According to DFT-HSE06, TiCoIrSn (I-4m2) (remark: without LO-TO splitting) has a highest optical phonon frequency at Γ of 279 cm-1.
At the SevenNet-0 (machine-learned potential) level, Ni2PdTaGe2 (P4mm, No. 99) shows a cell volume per atom of 14.2 Å³/atom.
According to DFT-r2SCAN, Cu2Au3 (Immm, No. 71) has a formation enthalpy of -0.05 eV per atom.
At the MS-PBEl level, SnBa2OS3 (Immm, No. 71) shows a cell volume per atom of 24.9 Å³/atom.
According to DFT-r2SCAN, Hg2Mg2Se3Te (R3m, No. 160) (+1% biaxial strain in the (11-20) plane) has an out-of-plane strain normal to (11-20) of -0.934 %.
According to PET-OMat-S (machine-learned potential), MnVTa (Imma, No. 74) has a cell volume per atom of 14.2 Å³/atom.
At the HSE06+D3(BJ) level, TCNE (C6N4) (P21/c, No. 14) shows a calculated E_gap of 3.22 eV.
At the DFT-PBEsol level, CuIrAg4 (I422, No. 97) (on the lattice of Mg4IrCu) (remark: without LO-TO splitting) shows a highest optical phonon frequency at Γ of 194 cm-1.